Si0.5Ge0.5(100) slab with one Si-bound OH and one Ge-bound H per dimer, alternating between the two sides of the row, O atom (in O3Ru; bonded to Ru, and to Si of the surface) of reacted RuO4 (split into O2Ru (on Ge and Si), O (on Si) and O (on Ge and Si)), coverage 0.82 per nm² / r2SCAN ΔSCF on r2SCAN+rVV10 geometries (remark: not checked against measurements; one random arrangement of the alloy; other products may be lower; less sure, as electrons probably drifted into a level that the hole pulls down) / O 1s binding energy shift relative to O bonded to Ru in gas-phase RuO4: -4.42 eV / electronic relaxation part of the oxygen 1s XPS shift, referenced to O attached to Ru in RuO4 vapour: -1.58 eV
diamond(111):H with one H bonded to every top-layer C, O atom (in OH; bonded to H, and to C of the surface) of reacted atomic O (turned into OH (with H from the slab, on C)), coverage 1.14 per nm² / PBEsol ΔSCF on r2SCAN+rVV10 geometries (remark: other products may be lower) / binding energy E_b of the oxygen 1s level with respect to the vacuum level of the surface without adsorbates (calibrated to one measured line): 536.51 eV
H in place of one Si atom 1.9 Å below the Si-terminated TaSi2(10-12) surface, H sits at the side of the vacancy, whose formation is included / rev-vdW-DF2 (remark: metastable, as a structure with a displaced host atom lies over 1 eV lower) / z(H) − z(top atoms of clean surface): -1.23 angstrom / distance of H from the ideal lattice position: 1.08 angstrom / distance from the hydrogen atom to its nearest silicon neighbor: 1.68 angstrom / distance from the hydrogen atom to its nearest tantalum neighbor: 1.98 angstrom / Bader charge of the hydrogen atom: -0.53 e / Δr_max (host atoms): 0.63 angstrom
Rh(100) surface reaction between an adsorbed hfac ligand and CH3OH* that produces H(hfac)* and CH3O*, Hhfac: hexafluoroacetylacetone (enol), hfac: hexafluoroacetylacetonate / rev-vdW-DF2 / r(O···H) of the scissile bond in the transition structure: 1.17 angstrom / O-H bond length in the transition state (forming bond): 1.26 angstrom / modulus of the imaginary harmonic frequency of the transition structure on a rigid slab: 527 1/cm / net Bader charge of the adsorbate at the transition state: -1.07 e / ΔE_ZPE‡ for the forward reaction: -0.09 eV
CH2N* dissociating to CH2* + N* on Al/Cu-terminated θ-CuAl2(101) / RPBE//rev-vdW-DF2 (remark: not checked against measurements; the surface itself rearranges) / surface reaction energy ΔE, each adsorbate in its own cell: -0.44 eV
non-defective Al-O bond near the SiO2-on-Al0.25Ga0.75N interface (polar faces), 0.1 Å into the amorphous SiO2 from interface 1, the metal face, (0001), of Al0.25Ga0.75N against SiO2, total charge 0, reaction: Al-O + H2O → Al-OH + H-O / HSE06 + transition-state theory with a kT/h prefactor (remark: one path at one site in one model; may include a change elsewhere in the stack; not checked against measurements) / log10(k_forward [s⁻¹]), ZPE included, at 125 °C: -16.5 / log10(k_forward [s⁻¹]), ZPE included, at 400 °C: -4.3
otherwise adsorbate-free GaSb(110) surface, reaction AsH3(g) + Cl* → AsH2* + HCl(g) (exchange with a surface group; the molecule's H atom bonds to the surface group's Cl atom, and the rest of the molecule stays on the surface) at a surface Ga atom, a neighbouring Sb bears H, 1.58 nm² cell / HSE06-D3(BJ)//r2SCAN+rVV10 (remark: not checked against measurements) / adsorption energy prior to reaction, negative for binding: -1.01 eV / energy of reaction between isolated reactants and isolated products: 0.41 eV / product-complex energy relative to the separated reactants (products adsorbed, not yet desorbed): -0.19 eV / desorption energy E_des (gaseous product): 0.60 eV
4H-SiC (space group P63mc), complex formed by a F-for-C substitution and a Ge-for-Si substitution, 4H polytype, charge 0, spin 1/2, on the hexagonal site of Si and the quasi-cubic site of C, about C1 symmetry, nucleus: Si with 3 C at 1.83 to 1.85 Å and 1 Si at 2.65 Å, with the most spin / r2SCAN on HSE06 geometries / Voronoi atomic spin population ρ: 0.368 electrons
Ir(MeCp)(cod) adsorbed on Ir(111) precovered with 3.7 NH per nm², 1.61 nm² cell, cod: 1,5-cyclooctadiene / RPBE//rev-vdW-DF2 (remark: the same calculation in rev-vdW-DF2 missed its lab check on clean surfaces; the layer has a lower arrangement that the search missed; the search may have missed a lower arrangement of the layer) / E_ad (negative = bound): 0.35 eV
3-atom Re cluster on the unpassivated (001) surface of β-Mo2N-type tetragonal W2N, lowest form found, including any reaction with the surface / r2SCAN+rVV10 (remark: this method missed its lab check; it reacts with the surface, and a lower structure may well be missing; the program warned about an electronic state; the slab's magnetism may be an artefact; the surface is metastable, as it has a lower form) / cluster binding energy per atom vs. separated adatoms on the surface (positive = bound): 0.09 eV / formation energy per metal atom (reference: bulk metal): 0.49 eV / average energy per atom needed to remove all atoms of the cluster from the surface to vacuum as free atoms: 7.47 eV
protolytic elimination of HBr from SiBr(OH)3 + H2O to form Si(OH)4 in the gas phase / PW6B95-D3(BJ)//ωB97X-D3(BJ) (remark: the same calculation in ωB97M-V missed its lab check on activation energies) / H(TS) − H(separated reactants) at 298 K on the singlet (S = 0) surface: 42.2 kJ/mol
silicon-rich a-SiN:H ([H] = 13 at.%, cell composition Si52N56H16), reaction Si-H + NH3 → Si-NH2 + H2 of one molecule with one Si-H bond, at one 1.48 Å bond picked as typical, with the attacked Si bonded to H at 1.48, N at 1.75, N at 1.77 and Si at 2.41 Å, and the leaving H to 1 Si / PBE0-D3(BJ) on r2SCAN+rVV10 geometries (remark: not checked against measurements; the glass is a bond-switching model; other bonds change too) / energy of the unreacted molecule adjacent to the bond vs. the isolated molecule and guest-free glass: -0.72 eV
adsorbed H2O on Hf/N-terminated HfN(100) / optB88-vdW//rev-vdW-DF2 (remark: the same calculation in rev-vdW-DF2 missed its lab check) / E_ad (negative = bound): -0.82 eV
InSb (space group F-43m) doped with 9.0×10²⁰ cm⁻³ Se occupying 6.25% of the Sb sublattice, periodic array of neutral dopants, at the undoped r2SCAN+rVV10 lattice, no spin-orbit coupling / TASK on r2SCAN geometries (remark: not checked against measurements) / scattering potential of the dopant for conduction electrons (product of cell volume and r.m.s. matrix element, wave vector change 0.96 Å⁻¹, 0.72 eV from the band edge): 92 eV Å³
polar orthorhombic (Pca21) HfO2 with Ti on 12.5% of the cation sites, (001) film at +2% biaxial strain, one quasi-random Hf28Ti4O64 cell, lowest unconstrained path found for polarization reversal in 32 formula units / r2SCAN+rVV10 (remark: not checked against measurements; the path passes a structure below both polar states; its saddle is one of uniform reversal) / switching barrier E_b: 0.6 meV per formula unit
Cu growth on Cu(111) by thermal ALD with alternating pulses of Cu(acac)2 and SiH(CH3)3, doses: 10 Pa for 2 s then 100 Pa for 10 s, with 5 s purges, acac: acetylacetonate / a mean-field microkinetic model on optB88-vdW//rev-vdW-DF2 (worse than guessing on published processes) (remark: this model missed its lab check; the precursor already loosens a ligand as it lands; the model has no sink for the precursor's carbon, so any that stays limits growth; self-limited growth) / net growth per cycle of copper at a deposition temperature of 100 °C: 0.73 atoms/nm²
m-HfO2, complex formed by a Lu-for-Hf substitution and a S-for-O substitution, charge 0, spin 1/2, on the O site with 3 Hf at a mean 2.08 Å, about C1 symmetry / PBEsol on HSE06 geometries (remark: this charge is never the stable one) / N↑ − N↓ summed over all Hf atoms: 0.02 electrons / N↑ − N↓ summed over all Lu atoms: 0.02 electrons / N↑ − N↓ summed over all O atoms: 0.46 electrons / N↑ − N↓ summed over all S atoms: 0.50 electrons
Sn-doped SrHfO3 perovskite (4 Sn replacing Hf per 8 f.u.), one quasi-random cell, stress-free, space group P-1, pseudocubic axes a ≤ b ≤ c, single domain at 0 K and fixed strain / DFT-LDA (remark: the same calculation in r2SCAN+rVV10 missed its lab check) / isotropic average of the static dielectric tensor: 20.5 / static dielectric tensor component ε_aa: 21.2 / b-axis static dielectric constant: 20.3 / c-axis static dielectric constant: 19.9
cubic Mo (space group Im-3m), decohesion at a (100) layer of niobium atoms substituting for molybdenum, 2.52 Nb per nm² or 1 per 4 primitive cells of the plane, neutral cell, cut between atomic planes 1.58 Å apart, with Nb on the relaxed surface after cleaving / r2SCAN meta-GGA (remark: may be of another magnetic state; r2SCAN probably overstates the clean faces' magnetism) / work function φ (of the face with Nb): 3.9 eV
second intermediate in the aqueous cleavage of the Si-As bond of SiF3-AsH2 (a cluster model of arsenic-doped silicon) by water, 3 further explicit waters, in pure water, associative path; at this point: adduct / B3LYP-D4/C-PCM / Si-As bond distance (bond to the leaving group): 2.378 angstrom / new Si–O bond length: 1.697 angstrom / angle between the newly bound group and the leaving group at the reaction center: 119 deg
AlN in non-crystalline form, reaction Al-N + H2S → Al-SH + H-N of one molecule with one Al-N bond, at one 1.87 Å bond picked as typical, with the attacked Al bonded to 4 N, and the leaving N to 3 Al at angles of 110° and 114° to the bond / r2SCAN+rVV10 (remark: this method missed its lab check on reaction energies; a learned potential made the glass; other bonds change too; the search is unsure in glasses with a metal; the molecule falls apart with no barrier; the attacked bond doesn't fully break) / reaction energy relative to the gas-phase molecule and the pristine glass (negative = exothermic): 3.53 eV
unfunctionalized RuAl(110), ordered monolayer of the alkyne C10H18 (R-C≡CH → RCC* + ½ H2, R = octyl), 3.19 molecules per nm², 2 per cell / BEEF-vdW on rev-vdW-DF2 geometries (remark: this kind of calculation missed its lab check; r2SCAN+rVV10's magnetism here may be an artefact; such changes were mostly too negative) / ΔΦ: -0.96 eV
amorphous oxide with a metal composition of In:Ga:Zn = 3:2:1, Zn atom (bonded to 4 O at 1.93 to 2.11 Å), defect-free, quenched sample 3 / HSE06 on r2SCAN geometries (remark: such values missed their lab check; a learned potential made the glass) / ⁶⁷Zn quadrupole coupling C_Q (eQV_zz/h): 21.4 MHz
TS3, H3PO4-assisted Si-N hydrolysis of SiF3-NHCH3 (SiCN cluster), aq., 3 further explicit waters, etchant at 1 mol/L, associative path; at this point: Si-O forms / B3LYP-D4/C-PCM / Si-N bond distance (bond to the leaving group): 1.910 angstrom / magnitude of the imaginary wavenumber: 86 1/cm / interatomic distance r(Si-O) for the developing bond: 2.889 angstrom / angle θ between the incipient bond and the bond to the leaving group (LG): 96 deg
cubic Pt (space group Fm-3m), step edge parallel to [010] between (100) terraces, unreconstructed, one layer high, from the vicinal (501) surface with terraces 9.8 Å wide, for the Pt atom with 6 neighbours within 3.32 Å / DFT (PBEsol) / outward relaxation perpendicular to the vicinal surface relative to the bulk-terminated position: -0.20 angstrom / mean signed deviation of bond lengths from their bulk values: -3.6 % / occupied d-band center relative to the Fermi level: -2.50 eV
regular Si-Si bond + H, near the SiO2/Si0.75Ge0.25(001) interface (Si0.75Ge0.25 strained to Si), 1.6 Å into the Si0.75Ge0.25 from interface 1 / r2SCAN meta-GGA (remark: one site in one model; not checked against measurements) / detachment energy of hydrogen as a free atom, with the charge state staying at +1: 2.78 eV / E_bind(H) (relative to the isolated atom, ε_F at the VBM of Si0.75Ge0.25, positive if exothermic): 1.46 eV / H binding energy relative to the gas-phase atom (positive when bound, E_F midway between the VBM and CBM of Si0.75Ge0.25): 1.18 eV
monoclinic ordered In0.125Al0.875N (space group Cm), Pd-for-In substitution, an ordered alloy, with the pure elements as reservoirs / rev-vdW-DF2 with HSE06 band edges (remark: not checked against measurements) / formation energy (E_F = E_g/2): 3.45 eV / favoured charge state with the Fermi energy at the middle of the band gap: 0.00 e
hexagonal Re (space group P63/mmc), suspended 1.05 nm diameter [10-10]-oriented nanowire, 28 atoms per repeat / PBEsol on rescaled r2SCAN geometries (remark: functionals differ widely on its moments) / N(E_F): 1.18 states/(eV atom)
outward diffusive transport of F at the mixed Ni–Si termination of NiSi(111), axes b < a < c, the most weakly bound atom of an adsorbed layer of 5.2 F atoms/nm² (4 per cell), with the others left on the surface, from its most stable site up to 2.15 Å deep to that on the surface / RPBE + harmonic transition-state theory on rescaled rev-vdW-DF2 geometries and vibrations (remark: not checked against measurements; metastable, as a structure with another adatom moved lies lower; a whole plane shifted sideways, so it may depend on the slab's size; the saddle leads to a state with another adatom moved) / common logarithm of the first-order rate constant (s⁻¹) at 200 °C: 10.7 / common logarithm of the first-order rate constant (s⁻¹) at 300 °C: 11.1 / common logarithm of the first-order rate constant (s⁻¹) at 400 °C: 11.4
Si3N4 capped with SiO2, N atom (bonded to 3 Si at 1.71 to 2.06 Å; 3.2 Å from the defect's centre; 3.2 Å into the amorphous Si3N4 from the interface) at an O vacancy (charge -1; spin moment 1 μB; 0.3 Å into the amorphous Si3N4 from the interface) in a stack / r2SCAN ΔSCF on HSE06 geometries (remark: atoms' shifts narrowly missed their lab check; one small model of the interface; the mean of any spin-split line; the carrier is trapped on other atoms nearby) / N 1s chemical shift relative to the same atom in the absence of the defect: -1.51 eV
silver cluster (n = 2) on a monolayer MoSe2 support, lowest form found, unreacted with the surface / rev-vdW-DF2 (remark: the same calculation in r2SCAN+rVV10 missed its lab check) / cluster binding energy per atom vs. separated adatoms on the surface (positive = bound): 0.53 eV / energy cost of splitting off one atom as an isolated adatom: 1.06 eV / formation energy per metal atom (reference: bulk metal): 1.54 eV / average energy per atom needed to remove all atoms of the cluster from the surface to vacuum as free atoms: 1.23 eV
Ge(110), with one F on each top Ge atom, etch step F(g) → F (on the site's own Ge), with the surface's Ge-Ge (the named bond) parted (the first reaction of F• near the Ge-Ge chain bond of (*Ge)(*GeF)GeF2; once the site has reacted with 1 F2), 1.36 nm² cell / r2SCAN+rVV10 (remark: this method missed its lab check on barriers; another bond may react more easily; no saddle was found; semilocal DFT tends to lower or remove radicals' barriers) / E_TS − E_IS: 0.00 eV